Simulation summary

According to DFT (PBEsol), a foreign Cu atom on the (111) crystal face of Ir (iridium) (space group Fm-3m) (unreconstructed stepped (332) surface, 12.5 Å wide terraces, close-packed B steps with triangular microfacets, one step-edge Ir replaced by Cu every 8.1 Å along the edge) has a z − z(unrelaxed step edge) of -0.10 Å, a lateral offset from the unrelaxed step edge toward the lower terrace of -0.14 Å and a minimum Cu-Ir distance of 2.58 Å.